DFT results

Compound, Space group, Case, Method, Remark, Conduction band minimum below the vacuum level [eV], expt.
trigonal LiCuClBr(11-20) surface, P3m1, film 3.9 angstroms in thickness, WC, -, 2.04, -
Ga2TeSe, R3m, "sheet, 1 layer", optB86b-vdW, doubtful, 4.01, -
stishovite (SiO2), P42/mnm, "(100) surface, 8.5 Å film", HSE06@PBE, -, 3.52, "SiO2 (amorphous): electron affinity 0.9 eV (300 K, approximate)"
monoclinic BiSbTe₃, P2/m, "freestanding sheet, N = 2 layers", DFT (LDA), -, 4.58, -
2H-WSSe, -, "freestanding sheet, thickness 1 layer", PBE+D3(BJ), doubtful, 3.97, -
monoclinic Bi₂Sb₂SeTe₅, Pm, "freestanding sheet, N = 2 layers", DFT-HSE06, doubtful, 4.45, -
monoclinic ordered MoTe₁.₅S₀.₅, Cm, "freestanding sheet, N = 2 layers", DFT-r2SCAN, doubtful, 3.71, -
Bi2S3, R-3m, "sheet, 2 layers", PBE+D3(BJ), -, 5.31, -
α-cristobalite GeO₂(001) surface, P4₁2₁2, film 5.5 angstroms in thickness, DFT (LDA), -, 5.76, -
Rh2S3, -, "(0001) film, about 8 Å thick, with Al for the outermost Rh", DFT-PBE, -, 5.22, -
monoclinic ordered Al₀.₅Ga₀.₅As(010) surface, Cm, film 7.9 angstroms in thickness, HSE06@PBE, -, 3.51, -
wurtzite BN(10-10) surface, -, film 19.9 angstroms in thickness, HSE06@PBE, -, 1.99, "BN (cubic, F-43m): electron affinity -0.3 eV"
ordered Sb₂Se₁.₅Te₁.₅, -, freestanding sheet, DFT-PBE, doubtful, 4.05, -
1T-HfSe2, P-3m1, "sheet, 3 layers", DFT-r2SCAN, -, 5.07, -
trigonal Ga₃AlIn₂N₆(10-10) surface, P31m, film 4.9 angstroms in thickness, DFT-PBEsol, -, 4.45, -
AlAs, -, "(10-10) film, about 14 Å thick, with Sb for the outermost As", DFT-HSE06, -, 3.54, -